{"formula": "Hf3SiO8", "sg": "C2/m", "case": "-1% biaxial strain in the (010) plane", "xc": "DFT (PBE)", "hole effective mass mh* harmonically averaged over directions [mₑ]": 2.384, "E_strain [meV/atom]": 2.911, "mean biaxial stress (tension positive) [GPa]": -3.833}
{"formula": "Al2B4N3P3", "sg": "Cm", "xc": "PBE+D3(BJ)", "density of states within about 0.4 eV of the Fermi energy [states/eV per atom]": 0.089}
{"formula": "Mg2LaCo9", "sg": "R-3m", "xc": "PET-OMat-S (machine-learned potential)", "C44 [GPa]": 42.87, "isotropic Poisson ratio (VRH)": 0.340, "longitudinal wave speed cL in a polycrystal [km/s]": 4.780, "transverse acoustic velocity vT in polycrystalline form [km/s]": 2.354, "θD from elastic constants [K]": 327.4}
{"formula": "cubic AgTaO3", "case": "(001) plane strained biaxially by +4.5%", "xc": "HSEsol", "calculated electronic band gap [eV]": 3.05}
{"formula": "mercury zinc selenide HgZnSe2", "sg": "R3m", "case": "(11-20) plane strained biaxially by +2.4%", "xc": "DFT (PBE)", "(11-20) out-of-plane strain [%]": -2.001}
{"formula": "MnFeSSe", "case": "two-dimensional crystal", "xc": "DFT (PBEsol)", "remark": "doubtful", "density of states within about 0.2 eV of the Fermi energy [states/eV per atom]": 0.521, "electron spin polarization in an energy window around EF [%]": -19.19, "largest on-site spin moment [μ_B]": 2.331}
{"formula": "calcium chloride CaCl2", "sg": "Fm-3m", "case": "(001) plane strained biaxially by +1%", "xc": "PBE+D4", "E_strain [meV/atom]": 1.584, "mean biaxial stress (tension positive) [GPa]": 1.001}
{"formula": "tungsten molybdenum oxide W2MoO9", "sg": "Cmmm", "case": "biaxially strained by +2.25% in the (001) plane, cell otherwise fixed", "xc": "DFT (PBE)", "remark": "doubtful", "E_strain [meV/atom]": 19.61}
{"formula": "SnGeSe4", "sg": "P-1", "xc": "PBE+D3(BJ)", "E_f [eV/atom]": -0.24}
{"formula": "GeSi7", "sg": "Amm2", "case": "at a pressure of 6 GPa", "xc": "Tersoff (force field)", "lowest q = 0 optical phonon frequency ν_opt (minus sign if imaginary) [cm^-1]": 134.7}
{"formula": "gallium aluminum arsenide Ga2Al3As5", "sg": "R3m", "case": "(10-10) plane strained biaxially by -1.5%", "xc": "PET-OMat-S (machine-learned potential)", "average volume per atom [Å³/atom]": 23.1}
{"formula": "scandium gallium aluminum oxide ScGaAl2O6", "sg": "R3", "case": "(0001) plane strained biaxially by +3%", "xc": "CHGNet 0.3.0 (machine-learned potential)", "E_strain [meV/atom]": 19.66, "mean biaxial stress (tension positive) [GPa]": 10.67}